{"compound": "WTa₂HfC₄", "space_group": "R3m", "system": "-2% biaxial strain parallel to (0001)", "method": "r2SCAN", "unit-cell parameter a [angstrom]": 3.099, "unit-cell parameter c [angstrom]": 62.96, "mass density [g cm⁻³]": 14.69, "average distance from each atom to its closest neighbor [angstrom]": 2.206, "min. C–1NN distance [angstrom]": 2.176, "longest C–X distance (X = first-shell neighbor) [angstrom]": 2.261}
{"compound": "Ga₄ZnCdO₈", "space_group": "F-43m", "method": "PBEsol", "electron effective mass [m_0]": 0.21}
{"compound": "GaScYN₃", "space_group": "Pmmm", "system": "at the lattice parameters of YScAlN₃", "method": "PBE", "average distance from each atom to its closest neighbor [angstrom]": 2.216, "mean distance d_avg of the 6 nearest atoms from the Ga site [angstrom]": 2.239}
{"compound": "CSi₉", "space_group": "R3m", "method": "PBE", "mass density [g cm⁻³]": 2.382, "average distance from each atom to its closest neighbor [angstrom]": 2.227, "unit-cell parameter a [angstrom]": 3.729, "unit-cell parameter c [angstrom]": 45.97, "mean distance d_avg of the 4 nearest atoms from the C site [angstrom]": 2.148}
{"compound": "Ni₃PtSi₈", "space_group": "P4/mmm", "method": "PW91", "electronic density of states near the Fermi level (within about 0.4 eV) [states/eV per atom]": 0.299}
{"compound": "Al₂GaSb₃", "space_group": "P3m1", "method": "SevenNet-0 (machine-learned potential)", "Hill shear modulus [GPa]": 17.07, "VRH-averaged elastic modulus E [GPa]": 45.64, "c11 [GPa]": 70.87, "c12 [GPa]": 35.74, "c13 [GPa]": 33.59, "c33 [GPa]": 72.84}
{"compound": "lutetium niobate", "space_group": "P-4m2", "method": "PBEsol", "remark": "doubtful", "unit-cell parameter c [angstrom]": 5.236, "mean distance d_avg of the 4 nearest atoms from the Lu site [angstrom]": 2.116}
{"compound": "mercury sulfide", "space_group": "P6₃mc", "system": "uniaxial strain ε = +2% along [11-20]", "method": "PBEsol", "strain energy per atom [meV/atom]": 1.421, "uniaxial stress (+ tensile, − compressive) [GPa]": 0.939}
{"compound": "BiBr", "space_group": "C2/m", "method": "PET-MAD-S 1.6+D3(BJ) (machine-learned potential)", "volume per atom [A^3/atom]": 35}
{"compound": "Pb₂FeSrS₆", "space_group": "I-42m", "method": "PBEsol", "remark": "doubtful", "total magnetic moment per atom [μ_B/atom]": 0.4}
{"compound": "PbSi₂C₃", "space_group": "P3m1", "method": "GW (G0W0@PBE)", "computed bandgap energy [eV]": 0.8}
{"compound": "TiZrHf₂O₈", "space_group": "P-42m", "system": "-4.5% biaxial strain parallel to (001)", "method": "PBE", "electron effective mass [m_0]": 2.57}